Calculated properties

At the PBEsol level, the ordered Sc₀.₅Ga₀.₅N (112̄0) surface (P3m1) (8.5-Å-thick slab) (remark: doubtful: it includes the strain energy of another functional's geometry) shows a surface formation energy of 1.5 J m⁻².
At the SevenNet-0 (machine-learned potential) level, ordered Hf₀.₇₅Zr₀.₂₅N (Pm3̄m) shows a transverse sound velocity v_t of the polycrystalline aggregate of 2.847 km s⁻¹ and an elastic Debye temperature θ_D of 417.8 K.
According to HSE06@PBE, GaInTe₅ (I4̄) has a calculated bandgap energy of 1.4 eV.
According to PBE, the ordered In₀.₇₅Ga₀.₂₅Sb (010) surface (Cm) (6.9-Å-thick slab) has an ionization potential (IP) of 4.6 eV.
According to PBEsol, Ti incorporated on the Y sublattice in yttrium orthoaluminate (R32) (12.5% Ti doping) has a total spin magnetic moment of the cell of 0.999 Bohr magnetons and a largest local spin magnetic moment μ_spin of 0.718 Bohr magnetons.
According to HSE06, neutral interstitial F in MnTi₂Ca₂O₈ (C2/m) (supercell size: 26 atoms) has a calculated maximum gap around the Fermi energy of 2.584 eV, a calculated energy separation between the highest filled and lowest empty states of 0.755 eV, a total spin magnetic moment of the cell of 5 Bohr magnetons and a largest local spin magnetic moment μ_spin of 2.522 Bohr magnetons.
According to PBE, Ni incorporated on the Fe sublattice in CoFe₂Mn (P2/m) (6.25% Ni doping) has an a of 2.463 angstrom, a lattice parameter b of 4.007 angstrom, a lattice parameter c of 4.703 angstrom, a mean distance between the dopant and its 8 nearest neighbours of 2.473 angstrom and a ΔV_atom/V_atom of 0.301 %.
According to r2SCAN, a sheet of In6Ga2Se6TeS (remark: doubtful) has an ionization potential (IP) of 6.0 eV.
According to r2SCAN, Hf substituting for Nb in TaNbC2 (P4/mmm) (1 in 8) (remark: doubtful) has a substitution energy E_sub of -1.0 eV.
According to PBEsol, the (010) surface of Fe2Ni3Al5 (C2/m) (7.9 Å film) (remark: doubtful) has a vacuum work function of 4.9 eV.
At the GFN1-xTB (tight binding) level, In4AlGa3P8 (P3m1) shows a highest Γ-point phonon frequency of the simulation cell of 400.8 1/cm.
According to MACE-MPA-0 (machine-learned potential), neutral interstitial N in Ti₃CN₂ (P3̄m1) (24-atom host supercell, chemical potentials taken from the elemental phases) has a defect formation enthalpy ΔH_f of 2.9 eV.